Crystal	Symmetry	System	Theory	Result
(100) LiGaSi₂As₄ surface	I4̄2m	-	DFT-r2SCAN	surface energy 0.65 J/m2
KMn₂HTe₂	P4/mmm	-	r2SCAN+rVV10	volume 23.4 Å³/atom
RbInTe₂	I4/mcm	gap: HSE06, wavelength: 248, period: 100, width: 30, height: 150	Meep, on r2SCAN with the gap of HSE06	wire-grid extinction ratio at 248 nm 37.3 dB; wire-grid transmittance at 248 nm 42 %
ordered In₀.₇₅Ga₀.₂₅P	I4̄2m	-	DFT-HSE06	magnetic moment 0.00 μB/atom
MgNb₄Se₈	F4̄3m	temperature: 300	DFT-r2SCAN	lattice thermal conductivity in its best direction at 300 K by the Boltzmann equation in r2SCAN 5.94 W/(m K); mean lattice thermal conductivity with one isotope of each element at 300 K by the Boltzmann equation in r2SCAN 6.03 W/(m K); share of the heat-carrying phonons' scattering that is by four-phonon collisions at 300 K by the Boltzmann equation in r2SCAN 3.0 %; free path beyond which half of the heat is carried at 300 K by the Boltzmann equation in r2SCAN 94.4 nm; lattice thermal conductivity along a at 300 K by the Boltzmann equation in r2SCAN 5.94 W/(m K); lattice thermal conductivity along b at 300 K by the Boltzmann equation in r2SCAN 5.94 W/(m K)
NaBi₃S₄	C2/m	-	optB86b-vdW	magnetic moment 0.00 μB/atom
(121) MnNi₂Ge₃ surface	Pnma	-	DFT-r2SCAN	work function 4.34 eV
Cd₂Ge₂AsP₃	C2	-	DFT-r2SCAN	volume 23.1 Å³/atom
Cu₄AlS₅	I4̄	-	DFT-r2SCAN	least plasma energy over polarisations 2.87 eV; ratio of the second-greatest to the greatest of the three principal plasma energies 1; share of sunlight that a flat surface absorbs 47 %; transmittance of daylight through a film 10 nm thick 90 %; plasmonic quality −ε1/ε2 at 633 nm 1.19; reflectance at 633 nm 50 %
(331) RhPtAl₂ surface	Fm3̄m	-	DFT-PBEsol	surface energy 1.55 J/m2
KBaBiCdO₆	F4̄3m	-	r2SCAN+rVV10	largest atomic moment 0.30 μB; magnetisation 0.15 T; size of the spin polarisation at Fermi level 75 %; lead of parallel spins over the best other order 9 meV per magnetic atom
LaVO3	Pnma	-	HSE06, on the structure from r2SCAN+U	electronic permittivity 5.10
perovskite zinc metagermanate	Pnma	-	DFT-HSE06	theoretical least direct gap 3.97 eV; theoretical band gap with spin-orbit coupling 3.97 eV
(112) TaMo surface	Imma	-	DFT-r2SCAN	work function 4.65 eV
Ti4O5N2	P-1	-	DFT-r2SCAN	volume 10.5 Å³/atom
Sb2SeS2	R3m	-	r2SCAN+rVV10	bulk modulus 37 GPa